DFT results

We ran transition-state theory on PBEsol with r²SCAN+rVV10's prefactor on a single Ir adatom at a B step (with a triangular microfacet), with Ge in every second site of its edge, of Ir(111) (remark: the same calculation in r2SCAN+rVV10 missed its lab check on barriers; the adatom is metastable, as it's lower once it enters or rearranges the surface; the added element's arrangement is assumed) and found that its terrace hopping rate per path at 25 °C is 2.9e+06 s⁻¹, its terrace hopping rate per path at 100 °C is 4.4e+07 s⁻¹, its terrace hopping rate per path at 250 °C is 1e+09 s⁻¹ and its terrace hopping rate per path at 400 °C is 5.6e+09 s⁻¹.

When a Ga atom (neighbours O at 1.79, 1.82, 1.83 and 1.92 Å; nearest metal Zn at 2.89 Å) in amorphous In-Ga-Zn oxide (In:Ga:Zn = 2:2:1) (defect-free, quenched sample 2) is calculated with r²SCAN ΔSCF (remark: not checked against measurements; a learned potential made the glass), the core-electron binding energy shift ΔCEBE of Ga 2p from the Ga mean in the defect-free film is -0.11 eV.

We ran rev-vdW-DF2//r²SCAN+rVV10 on tricarbonyl(trimethylenemethane)ruthenium adsorbed on a full inhibitor layer of (tert-butyl)(dimethylamino)dimethylsilane (bound by SiMe2(tBu)(NMe2) + H* → SiC6H15* + C2H7N; 2.1 per nm²) on a-SiO2 (4.1 OH/nm²) (in-plane cell area 1.45 nm²) (remark: not checked against measurements; one patch of a glass that a learned potential made; the slab has a lower form) and found that its adsorption energy for molecular (undissociated) adsorption, negative if favourable is -0.58 eV.

We ran rev-vdW-DF2 on As substituting for one Sc atom in the outermost atomic layer of Sc-terminated ScSi(010) (axes c < a < b, As relaxes off the site) (remark: this method missed its lab check on pure metals; metastable, as the impurity lies over 1 eV lower away from the site) and found that its substitution energy E_sub with AsH3 gas minus 3/2 H2 as the As reservoir and solid Sc as the Sc reservoir is 0.92 eV and its impurity segregation energy, E(this site) − E(same site type 4.8 Å deep) is -1.17 eV.

When the aqueous cleavage of the Ge-O bond of GeH(GeH3)2-OH (a cluster model of germanium) by F⁻ (plus 3 explicit H2O, etchant conc. 1 M, proceeding associatively) is calculated with LC-ωPBE-D3(BJ)/SMD//B3LYP-D4 (remark: this method missed its lab check; the change with temperature is unreliable; rough, as its top isn't a saddle), the log10 of the reaction rate per bond in 1/s from the Eyring equation at 80 °C with 1 M etchant is -1.9.

We ran HSE06 hybrid DFT on interstitial H atom in the vicinity of the a-HfO2/a-In3GaZn2O8 interface (site in a-In3GaZn2O8 at 6.3 Å from interface no. 1, bound to 1 O in the +1 state and to 2 In in the -1 state) (remark: one site in one model; its depth differs with its charge) and found that its net magnetic moment (spin only) in charge state -1 is 0.00 Bohr magnetons, its shortest interatomic distance from the H atom to a bonded neighbour, In, charge state -1 is 1.759 Å and its IAO atomic charge of H for the defect in charge state -1 is -0.20 e.

We ran r2SCAN meta-GGA on Zr2NiAs2 in P63/mmc (geometry optimized at the r²SCAN level) and found that its ballistic conductance per unit area across the (0001) plane is 0.163 ×10¹⁵ S/m², its ballistic conductance per unit area across the (10-10) plane is 0.163 ×10¹⁵ S/m², its ballistic conductance per unit area across the (11-20) plane is 0.160 ×10¹⁵ S/m² and its ballistic conductance per unit area across the (10-11) plane is 0.164 ×10¹⁵ S/m².

When the hydrolysis of the Si-Si bond in Si(OH)3-SiH3 (a cluster model of silicon) in aqueous solution (associative mechanism, in pure water, 6 extra water molecules treated explicitly) is calculated with r²SCAN-D4/SMD//B3LYP-D4 (remark: this method missed its lab check), the Gibbs energy of activation at 25 °C taken as the largest increase from the reactants or any preceding minimum is 82.0 kJ mol⁻¹ and the log10 of the per-bond transition state theory rate in s⁻¹ at 25 °C in pure H2O is -1.6.

When an O atom (bonded to 1 In, 1 Ga and 1 Zn at 1.80 to 2.02 Å) in amorphous InGaZnO4 (defect-free, quenched sample 3) is calculated with r²SCAN with semicore states (remark: such values missed their lab check; a learned potential made the glass), the ¹⁷O C_Q is 5.19 MHz.

When the reaction iPr-dad* → 2 CH3CH(CH3)NCH* on Ni/Si-terminated NiSi(111) (iPr-dad: 1,4-diisopropyl-1,4-diazabutadiene) is calculated with rev-vdW-DF2 (remark: the barrier may be too low, as DFT didn't follow the whole path), the d(C–C) at the saddle point for the bond being cleaved is 2.20 Å, the magnitude of the TS imaginary frequency with the slab atoms held fixed is 220 1/cm, the total net Bader charge of the adsorbed species in the TS geometry is -2.27 e and the zero-point energy contribution to the forward activation barrier is -0.06 eV.

When H-terminated Ge(111) (one H per top-layer Ge atom) is calculated with r²SCAN ΔSCF on r²SCAN+rVV10 geometries (remark: a 3p hole stands in for the 3d one), the germanium 3d5/2 ionisation energy (interior line, approx. 4 Å below the surface, relative to vacuum, calibrated against a single measured line) is 33.76 eV.

When layer-doped antipolar Pbca ZrO2 (12.5% Ge on a cation basis, filling in turn neighboring cation planes whose normal is the polar phase's b axis) (no external stress, supercell composition Zr28Ge4O64) is calculated with r²SCAN+rVV10, the cell volume normalised by the number of cation sites is 33.08 Å3.

When solid Ru(C11H18)(cod) (C11H18 has SMILES C=C(CC(C)=C([CH2-])C)[C-](C)C) (molecular crystal, space group P21/c, 4 formula units per primitive cell) is calculated with r²SCAN-D4//rev-vdW-DF2 (remark: the same calculation in rev-vdW-DF2 missed its lab check on differences between like compounds), the magnitude of the static lattice energy (vibrations neglected) is 111.0 kJ mol⁻¹, the enthalpy of sublimation at 298 K, estimated as the static sublimation energy minus 2RT is 106.1 kJ mol⁻¹ and the dispersion component (D4) of the static energy of sublimation is 76.1 kJ mol⁻¹.

We ran ωB97X-D3(BJ) on the gas-phase abstraction Ru(CH2CHCHCH2)(PhEt) + OH → Ru(cyclo[C(CH2CH2)CHCHCHCHCH])(CH2CHCHCH2) + H2O (PhEt: ethylbenzene) and found that its 298 K reaction entropy at 1 bar is 10.2 J/(mol K) and its zero-point vibrational energy contribution to the heat of reaction is -5.6 kJ mol⁻¹.

We ran r²SCAN+rVV10 on wurtzite GaN with Lu on 8.33% of the cation sites ((0001) film at +2% biaxial strain, one quasi-random Ga44Lu4N48 cell, lowest unconstrained path found for polarization reversal in 48 formula units) and found that its volume per cation at the transition state is 24.29 Å3, its c/a ratio in the transition-state geometry is 1.581 and its calculated VBM–CBM gap (at the transition state) is 1.94 eV.

When an O atom (bonded to 1 In, 2 Ga and 1 Zn; 3.33 Å from the defect) at an O vacancy (charge 0; the missing O was bonded to 1 In and 2 Ga; nearest metals In at 1.6 Å, Ga at 1.7 Å, Ga at 2.9 Å, In at 3.1 Å and Zn at 3.4 Å) in amorphous oxide with a metal composition of In:Ga:Zn = 1:2:1 is calculated with r2SCAN meta-GGA (remark: such values missed their lab check; a learned potential made the glass; includes a lasting rearrangement of the glass), the ¹⁷O C_Q is -1.72 MHz and the electric-field-gradient (EFG) asymmetry η is 0.81.

When the gas-phase dissociative ionization e⁻ + HfCl2(OMe)2 → HfCl2(OMe)⁺ + OCH3 + 2 e⁻ is calculated with ωB97M-V//ωB97X-D3(BJ) (remark: not checked against measurements), the thermochemical threshold at 0 K is 12.35 eV.

We ran r2SCAN meta-GGA on SiGe (F-43m) with Sb replacing 3.12% of the Ge atoms (7.3×10²⁰ cm⁻³) (ordered alloy phase, periodic dopants in the neutral charge state, undoped r2SCAN lattice vectors, spin-orbit effects omitted) (remark: not checked against measurements) and found that its impurity potential seen by electrons 0.04 eV from EC at a crystal momentum transfer of 0.57 Å⁻¹ (rms matrix element × V_cell) is 4 eV Å³.

When an O atom (bonded to 3 Ga; 3.35 Å from the defect) at an O vacancy (charge 0; the missing O was bonded to 3 Ga; nearest metals Ga at 1.7 Å, Ga at 1.9 Å, Ga at 3.1 Å, Ga at 3.2 Å and Ga at 3.7 Å) in amorphous Ga2O3 is calculated with LAK on r²SCAN geometries (remark: such values missed their lab check; a learned potential made the glass; includes a lasting rearrangement of the glass), the ¹⁷O C_Q is 6.30 MHz.

When the aqueous cleavage of the Ge-O bond of GeH2(GeH3)-OH (a cluster model of germanium) by F⁻ (3 further explicit waters, etchant at 1 mol/L, associative path) is calculated with LC-ωPBE-D3(BJ)/SMD//B3LYP-D4 (remark: this method missed its lab check; the change with temperature is unreliable; rough, as its top isn't a saddle), the log10 of the reaction rate per bond in 1/s from the Eyring equation at 80 °C with 1 M etchant is -0.7.

We ran PBE0-D3(BJ) on gaseous ScCp2(SiMe3) and found that its r_min(Sc–C), centre to ligand is 2.445 Å, its longest Sc–C distance from central atom to ligand is 2.463 Å, its r(Sc-Si) between the central atom and the ligand is 2.746 Å, its intrinsic atomic orbital charge on the central Sc is 1.19 e and its atoms-in-molecules (AIM) charge of the central Sc atom is 1.73 e.

We ran r²SCAN-D4//ωB97X-D3(BJ) on the gas-phase ion-pair formation e⁻ + SH(OEt) → S(OEt)⁺ + H⁻ + e⁻ (remark: not checked against measurements) and found that its thermochemical threshold at 0 K is 10.96 eV.

When S on Si's site in 4H-SiC in P63mc (on the quasi-cubic site of Si, net spin 1 μB at charge -1 and 0 μB at charge -2) is calculated with HSE06 hybrid DFT, the (−/2−) CTL above the VBM is 3.04 eV and the (−/2−) CTL below the CBM is 0.10 eV.

We ran PBE0-D3(BJ) on r²SCAN+rVV10 geometries on the reaction Hf-O + H2 → Hf-H + H-O of one molecule with one Hf-O bond in a-HfSiO4 (single representative site, r(Hf–O) = 2.24 Å, 6 O on the attacked Hf, 1 Si + 2 Hf on the leaving O, angles to the bond 104°/127°) (remark: not checked against measurements; a learned potential made the glass; the search is unsure in glasses with a metal) and found that its energy of the unreacted molecule adjacent to the bond vs. the isolated molecule and guest-free glass is -0.10 eV.

We ran DFT-LDA on rutile TiO2 with 2 Al for Ti and 1 O vacancy in 16 formula units (lowest arrangement found, (110) film clamped to the lattice of SnO2, space group P1) (remark: not checked against measurements; the rutile cell can't hold a distortion that may lower it; for one orientation of the dopants) and found that its elastic strain energy relative to the stress-free state is 345.6 meV per formula unit, its mean in-plane stress (positive for tension) is 17.4 GPa, its in-plane film strain due to the basal lattice mismatch (positive if tensile) is 4.15 % and its in-plane lattice-mismatch strain via c (negative if compressive) is 9.60 %.

When splitting of chemisorbed SiBr2CH3 into adsorbed SiBrCH3 and a bromine adatom on Si-terminated TaSi2(10-12) is calculated with rev-vdW-DF2, the Si–Br distance in the transition state, breaking bond is 2.79 Å, the magnitude of the TS imaginary frequency with the slab atoms held fixed is 8 1/cm, the total net Bader charge of the adsorbed species in the TS geometry is -0.52 e and the zero-point energy contribution to the forward activation barrier is 0.00 eV.

When diffusion of the Ti self-interstitial in bulk C54 TiSi2 is calculated with r²SCAN+rVV10 (remark: the same calculation in r2SCAN missed its lab check; a path might leave an antisite behind), the migration energy (Em) is 1.06 eV.

We ran LDA on r²SCAN+rVV10 geometries on aluminum substituted for hafnium at the head-to-tail 90° domain wall on the (011) plane of Hf0.5Zr0.5O2 (space group Pca2_1) (a twin that exchanges b and c, by the operation (a,c,b), cations ordered in planes that alternate along a, charge -1, defect at (0, 0, 0) of the non-polar parent's cell, one defect per 75 Å² of wall) (remark: not checked against measurements; the periodic cell distorts the wall's potential step; the wall slides freely from some places; uncorrected for its images' field, which can attract the wall) and found that its defect–wall interaction energy, with attraction counted as positive is 0.277 eV.

When the gas-phase oxidative addition CoCp(CO) + CH3OH → CoH(CH3O)Cp(CO) is calculated with ωB97M-V//ωB97X-D3(BJ) (remark: this method missed its lab check on activation energies), the transition-state enthalpy relative to the separated reactants at 298 K for the triplet pathway is 133.8 kJ mol⁻¹.

We ran r2SCAN meta-GGA on Cl interstitial in amorphous In-Ga-Zn-O (In:Ga:Zn = 1:4:1) (three-coordinate chloride site when q = -1, r(Zn–Cl) = 2.46 Å, r(In–Cl) = 2.79 and 2.89 Å, EC − EF = 0, ½Cl2 reference state) (remark: a learned potential made the glass; not checked against measurements; one site in one model; includes a lasting rearrangement of the glass) and found that its defect formation energy E^f[X^q] for q = -1 is -0.63 eV.

We ran PBEsol on HSE06 geometries on interstitial C (C_i) in β-Si3N4 in P63/m (charge +1, spin 1/2, about C1 symmetry, nucleus: Si with 4 N at 1.71 to 1.91 Å, 2.76 Å from the atom with the most spin) and found that its integrated spin magnetization in the atom's Voronoi volume is 0.024 electrons.

When gaseous Ru(allyl)Br (name: (allyl)bromoruthenium) is calculated with B2GP-PLYP-D3(BJ)//ωB97X-D3(BJ) (remark: the singlet is spin-contaminated, so the true gap is probably about twice this), the Eel(S = 0) − Eel(S = 1) is 0.37 eV.